Simulation summary

Crystal	Case	Functional	Result
AlPO4 (ATO, 325 K, 4 bar)	adsorption from 10% CF4 in N2, desorption down to 0.02 bar	VASP (PBE-D3)	working capacity Δq 0.186 mmol/g; percentage released 77.7 %
STF-type SiO2 at 325 K and 8 bar	5% Cl2 in N2, emptied to 0.02 bar	our DFT code (PBE-D4)	working capacity Δq 0.861 mmol/g